First-principles data

We ran PBEsol on Pd2CuCd (P4/mmm) and found that its heat of formation is -0.3 eV/atom. We ran G0W0 from r2SCAN on orthorhombic zinc tantalate (Imm2, #44) and found that its theoretical G0W0 direct quasiparticle gap is 4.86 eV. When Fe13Ge2 (C2/m) is calculated with r2SCAN, the heat of formation is -0.1 eV/atom. When Zr4Ir (I4/m) is calculated with the Boltzmann equation for a metal (r2SCAN, scaled by Ziman's formula, with PBEsol's spin-orbit correction), the Ziman resistivity ρe-ph at T = 77 K (r²SCAN plus SOC correction, if any) is 12.49 μΩ-cm. We ran r2SCAN on tetragonal RuTa₄ (I4/m, #87) and found that its heat of formation is -0.3 eV/atom. We ran r2SCAN, quasi-harmonic to first order on tetragonal Be₂N₂Sr (I4/mcm, #140) and found that its average linear CTE at room temperature (r2SCAN) is 9.7 ppm/K, its linear thermal expansivity α averaged from 300 K to 1000 K using the r2SCAN meta-GGA is 11.6 ppm/K, its r2SCAN Grüneisen parameter γ at room temperature is 1.27 and its (∂P/∂T)_V at room temperature (r2SCAN) is 2.76 MPa/K. We ran HSE06 on orthorhombic GdO₄V₂ (Pnma, #62) and found that its theoretical minimum direct band gap is 0.80 eV. When orthorhombic GeSbSe (Pnna, #52) is calculated with HSE06+D3, the heat of formation is -0.1 eV/atom. When monoclinic Ga₂La₄Sn₅ (P2/m, #10) is calculated with linear response in PBEsol, the electron-phonon mass enhancement parameter λ is 0.27. When hexagonal GaInSe₃ (P6₁, #169) is calculated with r2SCAN+rVV10, the bulk modulus B is 33 GPa. We ran r2SCAN+U with independent particles and r2SCAN+U's gap, where absorption reaches 1 per μm on orthorhombic manganese(II) orthovanadate (gap: own, wavelength: 496, thickness: 200) (remark: by direct transitions alone, 0.07 eV above the indirect gap) and found that its threshold energy hν for an absorption coefficient of 1 per micron is 2.09 eV. When the (210) facet of cubic Mo₃V (Fm3̄m, #225) is calculated with r2SCAN, the work function φ is 4.1 eV. When rhombohedral GeSc₂Te₄ (R3̄m, #166) is calculated with r2SCAN, the magnetization M is 0.0 Bohr magnetons per atom. We ran r2SCANh on rhombohedral AlAsSZn (R3m, #160) and found that its total (electronic + ionic) dielectric constant is 10. When the (01-12) surface of Sc6Mg3O (R-3m) is calculated with r2SCAN, the specific surface energy is 1.0 J m⁻². When orthorhombic Mo₅Nb₆Pt (Immm, #71) is calculated with PBEsol, the magnetization M is 0.0 Bohr magnetons per atom. When orthorhombic Ni₂Sc₃Si₃ (Cmcm, #63) is calculated with r2SCAN, the bulk resistivity at room temperature is 41 μΩ-cm. When orthorhombic AlCdSbTe (Pmn2₁, #31) is calculated with r2SCAN, the bulk modulus B is 47 GPa. When AgAl3As2Te2 (P-4m2) is calculated with HSE06, the theoretical minimum direct band gap is 1.66 eV and the theoretical SOC-corrected band gap is 1.49 eV. When CsBaBr3 (R3c) is calculated with a model fitted to full electron-phonon transport (PBEsol, on bands fitted to HSE06's, with spin-orbit coupling), the optimal orientation-averaged p-type S²σ from a model fitted to full e-ph matrix elements is 0.7 μW/(cm K²). When orthorhombic GeIrY (Pnma, #62) is calculated with the Boltzmann equation for a metal (on r2SCAN's electron-phonon coupling, with PBEsol's spin-orbit correction), the r2SCAN electron mean free path at room temperature, including any spin-orbit correction is 5.7 nm, the phonon-limited electrical resistivity at room temperature (r2SCAN, including any spin-orbit correction) is 65.94 μΩ-cm, the r2SCAN square-wire resistivity ρ (w = 8 nm, T = 300 K, any SOC correction included) is 73.3 μΩ-cm, the r2SCAN Drude scattering time τ of electrons at room temperature, including any SOC correction is 11.8 fs, the ρ_max/ρ_min over crystal directions is 2.11 and the ρph(300 K) along the most conductive axis is 54.06 μΩ-cm. We ran r2SCAN+rVV10 on the (11-1) surface of Li2In2SiS6 (Cc) (remark: may be polar) and found that its specific surface energy is 0.6 J m⁻². We ran optB86b-vdW on Mg2PbBi2 (P-3m1) and found that its heat of formation is -0.2 eV/atom. When tetragonal LiN₄Ti₄ (I4/m, #87) is calculated with G0W0 from r2SCAN, the G0W0 electron lifetime at 2 eV is 4.6 fs, the mean free path for inelastic scattering of 2 eV electrons at the G0W0 level is 1.0 nm, the mean free path for inelastic scattering of 5 eV electrons at the G0W0 level is 0.3 nm, the hot-hole lifetime at 2 eV (G0W0) is 2.9 fs and the G0W0 hole inelastic mean free path at 2 eV is 0.7 nm.